crystal & space group & case & functional & volume [Å³ per atom] \\
\hline
MnO4Ru & C2/m & - & PBE+U & 14 \\
IrNi3Si4 & Pm & biaxial ε∥ = -2%, (100) plane & MACE-MPA-0 (machine-learned potential) & 12 \\
ScY2AlO6 & R3 & - & DFT-PBEsol & 12 \\
CdP2Sn & R3m & ε_[0001] = -0.75%, uniaxial & DFT-PBEsol & 25 \\
MoW7 & C2/m & - & EAM (force field) & 16 \\
Al2B2N3Sb & Amm2 & - & DFT-PBEsol & 14 \\
Ge3Sn & P-4m2 & - & GFN1-xTB (tight binding) & 26 \\
InLi2Sn & Fm-3m & P = 8 GPa & DFT (LDA) & 16 \\
Ca6ZnCoTi2O12 & R32 & - & SevenNet-l3i5 (machine-learned potential) & 12 \\
CuPt-ordered AsIn2Sb & R3m & - & DFT-PBE & 33 \\
GeIr3Si2Ti3 & P-6 & - & PET-OMAD-S (machine-learned potential) & 14 \\
C7Si6Sn & R3m & - & PET-OMat-S (machine-learned potential) & 11 \\